Calculated properties

[HSE06 hybrid DFT] Sc4RhCu2Ga in R-3m, #166: calculated band gap = 0.00 eV
[HSE06 hybrid DFT] CsRbCd2OSe2 in P-1, #2: calculated band gap = 2.45 eV
[r2SCAN+SOC] CaPtAuAl2 in P4/nmm, #129, (100) slab, 8.6-Å-thick slab: calculated band gap = 0.00 eV
[HSE06 hybrid DFT] La4Br5Cl in C2/m, #12, (010) slab, 8.0-Å-thick slab: calculated band gap = 0.00 eV
[PBEsol+DMFT] Zr2TaFe in P4mm, #99: calculated band gap = 0.00 eV
[HSE06 hybrid DFT] NaSO2Br in P21/m, #11, (010) slab, 5.5-Å-thick slab: calculated band gap = 2.75 eV
[r2SCAN meta-GGA] CdZn2O3 in Cc, #9, (010) slab, 15.1-Å-thick slab: calculated band gap = 0.83 eV
[optPBE-vdW] K5AuCl4 in C2/m, #12, (010) slab, 8.9-Å-thick slab: calculated band gap = 3.07 eV